First-principles data

| compound | symmetry | case | theory | computed electronic band gap [eV] |
|---|---|---|---|---|
| AgZnInS3 | Cm | - | HISS+SOC | 2.11 |
| CaZn$_4$Se$_5$ | No. 119 | - | HSE06 | 2.35 |
| RbKAu$_2$Se$_2$ | No. 38 | - | PBEsol | 1.68 |
| In$_2$AlAs$_3$ | No. 20 | cell parameters taken from In$_2$AlP$_3$ | r2SCAN | 1.53 |
| PtAg$_2$Cu$_3$ | No. 10 | - | HSE06 | 0.00 |
| MoCu$_2$ | No. 139 | cell parameters taken from NbCu$_2$ | PBEsol | 0.00 |
| RhIn$_2$ | No. 36 | under uniaxial strain of -1.5% in the [001] direction | PBEsol | 0.00 |
| InB$_3$P$_2$As$_2$ | No. 8 | - | PBEsol | 0.00 |
| Mo3Rh | Fm-3m | - | HISS | 0.00 |
| Mg$_2$CdHgSe$_4$ | No. 6 | cell parameters taken from Mg$_2$CdHgTe$_4$ | HSE06 | 1.37 |
| ZrSnO$_4$ | No. 65 | under 4 GPa pressure | HSE06 | 4.09 |
| Hf$_3$NbCN$_3$ | No. 25 | - | r2SCAN | 0.00 |